Simulation summary

GGA-PBEsol run on BaCaZn2Cd2 [P-3m1] finished: volume = 26 Å³/atom
GGA-PBEsol run on Sr2Ag4AlPbGe2 [C2] finished: volume = 22 Å³/atom
r²SCAN run on rhombohedral Cs₂RbMg₃H₉ [R-3m, #166], uniaxially strained by -3% along [11-20] finished: volume = 16 Å³/atom
r2SCAN+rVV10 run on orthorhombic RhCdIn [Imma, #74] finished: volume = 21 Å³/atom